Simulation summary

| Formula | Symmetry | Case | Functional | Remark | ⁶⁹Ga nuclear quadrupole coupling eQV_zz/h [MHz] | Voronoi atomic spin population ρ [electrons] |
|---|---|---|---|---|---|---|
| wurtzite GaN | - | Ni dopant on a Ga site, charge 0, spin 3/2, about C3v symmetry, nucleus: Ga with 4 N at 1.95 Å, 5.18 Å from the atom with the most spin | r²SCAN on HSE06 geometries | - | 1.70 | -0.001 |
| InGaZnO4 | P2/m | native O interstitial, Ga and Zn ordered in rows, charge -1, spin 1/2, about Cs symmetry, nucleus: Ga with 5 O at 1.82 to 2.09 Å, 3.35 Å from the atom with the most spin | PBEsol on HSE06 geometries | this charge is never the stable one; the state is in doubt | 15.3 | -0.001 |
| β-Ga2O3 | - | Ni dopant on a Ga site, charge 0, spin 1/2, on the Ga site with 6 O at a mean 2.00 Å, about C1 symmetry, nucleus: Ga with 6 O at 1.90 to 2.12 Å, 3.04 Å from the atom with the most spin | PBEsol on HSE06 geometries | - | 13.1 | 0.001 |